An O atom (of a hydroxyl; neighbours In at 2.13 Å (which has 5 O), In at 2.19 Å (6 O); H at 0.987 Å; 0.99 Å from the defect) at interstitial H (charge +1; as a hydroxyl; nearest metals In at 2.6 Å, In at 2.6 Å, In at 2.9 Å, Ga at 3.1 Å and In at 3.1 Å) in reduced-density amorphous InGaZnO4 (ρ = 5.24 g cm⁻³) (1 eV broadening, energy scale calibrated to ZnO's measured peak) was studied in LAK with a full core hole on r2SCAN geometries (remark: such values missed their lab check; a learned potential made the glass), where its onset of the O K-edge absorption (where the cross-section reaches 0.25 Mb) equals 532.83 eV, its centroid of the O K-edge absorption (over 528 to 548 eV) equals 539.17 eV, its peak energy of the O K-edge absorption (1st of 2 peaks) equals 535.7 eV and its peak energy of the O K-edge absorption (2nd of 2 peaks) equals 538.6 eV. Ir on Al's site in Al7BN8 (Cm) (an ordered alloy, on the 4b site with 4 N neighbours at a mean 1.90 Å) was studied in DD-RSH-CAM, where its distance from the Ir atom to its nearest neighbour, N (charge -2) equals 2.09 Å, its displacement of the Ir atom from the lattice site (charge -2) equals 0.50 Å, its distance from the Ir atom to its nearest neighbour, N (charge -3) equals 2.10 Å, its displacement of the Ir atom from the lattice site (charge -3) equals 0.57 Å, its distance from the Ir atom to its nearest neighbour, N (charge -4) equals 2.11 Å and its displacement of the Ir atom from the lattice site (charge -4) equals 0.70 Å. The reaction AsH3(g) → AsH2* + H* (dissociative adsorption) at the two atoms of one dimer (bare As and bare As) on c(4×4)β reconstruction of clean AlAs(001) (the dimer is the middle one of its block, 1.28 nm² cell) was studied in rev-vdW-DF2//r2SCAN+rVV10 (remark: r2SCAN+rVV10 missed its lab check on barriers), where its activation barrier (from the adsorbed state) equals 1.53 eV, its transition-state energy (relative to the separated reactants) equals 1.29 eV and its overall barrier (largest rise from any state to a later one) equals 1.53 eV. Si2H6(ads) → 2 SiH3(ads) on Ru(0001) with 5.9 preadsorbed Cl atoms per nm² (1.02 nm² cell) was studied in r2SCAN+rVV10//rev-vdW-DF2 (remark: not checked against measurements; an adsorbate has partly split; it may split as it lands), where its reaction energy (each species adsorbed separately) equals -0.98 eV. A defect pair of an Al substitutional on La and an Y substitutional on La (Al(La)–Y(La)) in A-type La2O3 (charge -1, spin 1/2, about Cs symmetry, nucleus: La with 7 O at 2.36 to 2.72 Å, 6.96 Å from the atom with the most spin) was studied in r2SCAN on HSE06 geometries (remark: the isotropic part lacks core polarization), where its isotropic ¹³⁹La hyperfine coupling a equals 11.2 MHz and its axial ¹³⁹La hyperfine coupling b (A∥ = a + 2b) equals -0.33 MHz. Within DD-PBE0 on HSE06 geometries, Zn on Si's site in 3C-SiC (F-43m) (3C polytype, charge +1, spin 3/2, about Td symmetry, nucleus: Si with 4 C at 1.87 to 1.89 Å, 1.87 Å from the atom with the most spin, mean of 12 alike) (remark: the isotropic part lacks core polarization) is found to have an isotropic ²⁹Si hyperfine coupling a of 6.85 MHz and an axial ²⁹Si hyperfine coupling b (A∥ = a + 2b) of -0.54 MHz. Within LAK on r2SCAN geometries, an O atom (bonded to 1 In and 2 Ga; 3.88 Å from the defect) at interstitial H (charge -1; as a hydroxyl; nearest metals In at 2.5 Å, In at 2.5 Å, In at 2.5 Å, Ga at 2.9 Å and Ga at 3.1 Å) in amorphous In-Ga mixed oxide with a molar In-to-Ga ratio of 1:2 (remark: such values missed their lab check; a learned potential made the glass; metals trap two of the electrons, and in HSE06 such forms are almost never as stable as charge +1; includes a lasting rearrangement of the glass) is found to have a quadrupole coupling C_Q of ¹⁷O of 3.46 MHz. Within r2SCAN+rVV10, the etch step *AlF2 + *O + HF(g) + H2O(g) → *AlF2-F + *O-H + H2O(g), where F is shared with Al (HF splitting its H-F bond over AlF2 and O, with H2O as the proton's relay) on a-Al2O3 with a surface fluorine concentration of 7.2 at./nm² (at a site with one Al that starts bonded to F at 1.65, F at 1.72, O at 1.79 and O at 1.82 Å, 1.11 nm² cell) (remark: not checked against measurements; a better way to the gas may need less; a higher saddle may lie on the way; one patch of a glass that a learned potential made; one site of one small amorphous model; other bonds change too; the barrier may be largely the molecule's release from another site; the molecule first splits at other atoms; the saddle covers only a later part of the step; the surface is metastable, as it has a lower form) is found to have an overall barrier (largest rise from any state to a later one, desorption included) of 1.62 eV. a single B adatom on the W(100) surface was studied in transition-state theory on PBEsol with r2SCAN+rVV10's prefactor (remark: the same calculation in r2SCAN+rVV10 missed its lab check on barriers; the prefactor is assumed, and may be tenfold off), where its rate per path of hopping in the second easiest direction (25 °C) equals 1.7e-23 s⁻¹, its rate per path of hopping in the second easiest direction (100 °C) equals 2.9e-16 s⁻¹, its rate per path of hopping in the second easiest direction (250 °C) equals 5e-08 s⁻¹ and its rate per path of hopping in the second easiest direction (400 °C) equals 0.0019 s⁻¹. Within rev-vdW-DF2, the reaction HiPr-amd* → iPr-amd* + H* on Ni/Si-terminated NiSi(010) (axes b < a < c) (HiPr-amd: N,N'-diisopropylacetamidine, iPr-amd: N,N'-diisopropylacetamidinate) (remark: not checked against measurements) is found to have a reaction energy (each species adsorbed separately) of -0.37 eV. Within transition-state theory on r2SCAN+rVV10, the reaction Zr-O + H2S → Zr-SH + H-O of one molecule with one Zr-O bond in ZrO2 glass (at one 2.23 Å bond picked for a low transition state, with the attacked Zr bonded to 6 O, and the leaving O to 4 Zr at angles of 96°, 100° and 121° to the bond) (remark: not checked against measurements; a learned potential made the glass; other bonds change too; may be several orders of magnitude too high; the search is unsure in glasses with a metal; includes the molecule's move from another atom, where it may react more easily; the attacked bond doesn't fully break; no tunnelling or back reaction) is found to have a log10 of the rate constant in s⁻¹ (once the molecule is beside the bond, 25 °C) of 11.3. a free-standing (001) film of 6 cation layers cut from tetragonal (P42/nmc) HfO2 (indexed on a 3.6 × 3.6 × 5.2 Å cell, with 1 HCl taken up on each face per 25 Å² cell) was studied in r2SCAN+rVV10 (remark: not checked against measurements; the film left that phase as it relaxed, and what it became depends on the search; the bare film is only metastable), where its energy change from the bare film (per HCl taken up, negative if favorable) equals -2.241 eV. An O atom (bonded to 3 In and 1 Zn; 2.69 Å from the defect) at interstitial H (charge -1; as a hydroxyl; nearest metals In at 2.6 Å, In at 3.0 Å, In at 3.0 Å, In at 3.3 Å and In at 3.3 Å) in amorphous In-Zn mixed oxide with a molar In-to-Zn ratio of 5:1 was studied in DFT (r2SCAN) (remark: such values missed their lab check; a learned potential made the glass; the structure isn't a minimum in HSE06; it may ionize in a larger cell; metals trap two of the electrons, and in HSE06 such forms are almost never as stable as charge +1; includes a lasting rearrangement of the glass), where its quadrupole coupling C_Q of ¹⁷O equals -2.09 MHz and its field-gradient asymmetry η equals 0.74. Within DFT (r2SCAN), an O atom (bonded to 1 In and 3 Zn; 2.45 Å from the defect) at an O vacancy holding two H (charge +2; as one H on metal and a hydroxyl; the missing O was bonded to 1 In and 3 Zn; nearest metals Zn at 1.7 Å, In at 1.9 Å, Zn at 2.2 Å, Zn at 2.7 Å and In at 3.3 Å) in amorphous In-Zn mixed oxide with a molar In-to-Zn ratio of 1:2 (remark: not checked against measurements; a learned potential made the glass; without the cell's charged background, about 0.2 eV higher per unit of positive charge; with the core hole its sign may differ) is found to have an initial-state O 1s binding-energy shift (relative to its element's mean in the defect-free film) of 0.46 eV and an initial-state O 1s binding-energy shift (relative to the same atom without the defect) of -0.01 eV. Within LAK on r2SCAN geometries, In2O3:Bi (Ia-3, 6.25% of In sites, [Bi] = 1.9×10²¹ cm⁻³) (periodic array of neutral dopants, site beside 6 O, at the undoped r2SCAN lattice, site symmetry -3, no spin-orbit coupling) (remark: not checked against measurements; another form is close in energy, and other methods may prefer it) is found to have a shift on doping of the lowest level into which the valence band edge splits of -0.086 eV, a spectral weight of the lowest level into which the valence band edge splits of 54 %, a shift on doping of the second-lowest level into which the valence band edge splits of -0.007 eV and a spectral weight of the second-lowest level into which the valence band edge splits of 40 %. Within r2SCAN with HSE06 band edges, a C substitutional on S (C(S)) in zinc-blende SZn (remark: a charge may not be stable; an unsure finite-size correction; the host's gap may be too narrow) is found to have a transition level above valence band (+4/+3) of 0.05 eV and a transition level below conduction band (+4/+3) of 3.33 eV.